Calculated properties

| Compound | Symmetry | Case | Method | Remark | Spin polarization near the Fermi level [%] |
|---|---|---|---|---|---|
| triclinic CrSi4P4 | P1, #1 | Pb substituting for P (site 1 of 4), 1 out of 16 | r2SCAN | doubtful: the average over energy may be far from the value at the Fermi level itself, and can even change the other way | -83.87 |